Simulation summary

We ran PBE on a neutral N interstitial in zinc blende GaN [F-43m] (32-atom cell, N-rich) and found that its E<sub>form</sub> is 4.81 eV. We ran r²SCAN+rVV10 on a neutral missing N atom (next to 1 In, 4 Sc and 1 Y) in yttrium scandium indium nitride YScInN<sub>3</sub> [I4mm] (30-atom cell, from the pure elements) and found that its E<sub>form</sub> is 3.20 eV. We ran RPBE on a neutral missing Cu atom (next to 9 Cu and 3 P) in copper phosphide Cu<sub>3</sub>P [P-3c1] (24-atom cell, P-rich) (remark: doubtful: it includes the strain energy of another functional's geometry) and found that its E<sub>form</sub> is 0.08 eV. We ran r2SCAN on a neutral missing Zn atom in copper zinc indium selenide CuZn<sub>2</sub>InSe<sub>4</sub> [I-42m] (32-atom cell, from the pure elements) and found that its E<sub>form</sub> is 2.56 eV. We ran PBE on a neutral Si vacancy (site 6 of 9) in Ge5Si9 [P1] (28-atom cell, Ge-rich) and found that its E<sub>form</sub> is 2.77 eV. When a neutral missing Zr atom (site 1 of 3) in hafnium zirconium nitride HfZr<sub>5</sub>N<sub>6</sub> [P-6m2] (36-atom cell, from the pure elements) is calculated with PBE, the E<sub>form</sub> is 3.92 eV. When a neutral Y vacancy (site 2 of 2) in Sc2Y2AlN5 [R3m] (30-atom cell, from the pure elements) is calculated with PBE (remark: doubtful: it includes the strain energy of another functional's geometry), the E<sub>form</sub> is 7.68 eV. When a neutral Ge vacancy in GeSiO4 [Cmmm] (24-atom cell, from the pure elements) is calculated with MACE-MPA-0 (machine-learned potential), the E<sub>form</sub> is 10.10 eV. We ran PBEsol on a neutral Nb interstitial in stibiocolumbite (SbNbO<sub>4</sub>) (48-atom cell, from the pure elements) and found that its E<sub>form</sub> is 1.29 eV. We ran PBE on a neutral S-on-Te antisite defect in Ce<sub>2</sub>S<sub>2</sub>Te [P-3m1] (30-atom cell, from the pure elements) and found that its E<sub>form</sub> is -0.27 eV. We ran PBEsol on a neutral Al-on-P antisite defect (site 2 of 2) in In<sub>3</sub>Al<sub>2</sub>P<sub>2</sub>As<sub>3</sub> [Cm] (30-atom cell, from the pure elements) (remark: doubtful) and found that its E<sub>form</sub> is 2.96 eV. When a neutral missing Hf atom in hafnium nitride Hf<sub>3</sub>N<sub>4</sub> [I-43d] (28-atom cell, N-rich) is calculated with MACE-MPA-0 (machine-learned potential), the E<sub>form</sub> is 5.25 eV. We ran PBEsol on a neutral missing Hg atom (site 1 of 2) in mercury gallium vanadium oxide Hg<sub>4</sub>GaVO<sub>8</sub> [F222] (28-atom cell, from the pure elements) and found that its E<sub>form</sub> is 3.08 eV. We ran PBEsol on a neutral Ga interstitial in indium gallium nitride In<sub>2</sub>GaN<sub>3</sub> [P3m1] (36-atom cell, from the pure elements) (remark: doubtful: it includes the strain energy of another functional's geometry) and found that its E<sub>form</sub> is 2.95 eV. We ran PBE on a neutral Li interstitial in alpha-LiSiNO (32-atom cell, from the pure elements) and found that its E<sub>form</sub> is 2.72 eV. We ran LDA on neutral Li at an interstitial site in tungsten molybdenum sulfide WMoS<sub>4</sub> [P-6m2] (24-atom cell, from the pure elements) (remark: doubtful: it includes the strain energy of another functional's geometry) and found that its E<sub>form</sub> is -0.53 eV. We ran r2SCAN on a neutral Nb interstitial in Nb<sub>2</sub>AlC MAX phase [P6<sub>3</sub>/mmc] (32-atom cell, from the pure elements) (remark: doubtful: it includes the strain energy of another functional's geometry) and found that its E<sub>form</sub> is 3.00 eV. We ran PET-OMAD-S (machine-learned potential) on neutral N at an interstitial site in ζ-Fe2N-type W<sub>2</sub>C (24-atom cell, W-rich) and found that its E<sub>form</sub> is 0.74 eV. When a neutral missing O atom (next to 6 Mg) in magnesium zinc oxide MgZnO<sub>2</sub> [R-3m] (32-atom cell, from the pure elements) is calculated with r2SCAN, the E<sub>form</sub> is 7.30 eV. When neutral B at an interstitial site in titanium zirconium nitride TiZr<sub>2</sub>N<sub>3</sub> [P-3m1] (24-atom cell, from the pure elements) is calculated with LDA (remark: doubtful: it includes the strain energy of another functional's geometry), the E<sub>form</sub> is 3.42 eV. When a neutral missing Cd atom in CdZn<sub>3</sub>S<sub>2</sub>Se<sub>2</sub> [P3m1] (32-atom cell, from the pure elements) is calculated with LDA (remark: doubtful: it includes the strain energy of another functional's geometry), the E<sub>form</sub> is 3.90 eV. When a neutral Ge-on-Se antisite defect in alpha-GeSe [Pnma] (32-atom cell, Se-rich) is calculated with r²SCAN+rVV10, the E<sub>form</sub> is 2.70 eV. We ran LDA on a neutral Zn interstitial in ZnCdIn4O8 [F-43m] (28-atom cell, from the pure elements) (remark: doubtful: it includes the strain energy of another functional's geometry) and found that its E<sub>form</sub> is 2.00 eV. When a neutral La-on-Pt antisite defect (next to 4 Bi, 1 La and 3 Lu) in Lu-La-Pt-Bi compound LuLaPt<sub>2</sub>Bi<sub>2</sub> [R3m] (24-atom cell, from the pure elements) is calculated with PET-OMat-S (machine-learned potential), the E<sub>form</sub> is 4.60 eV.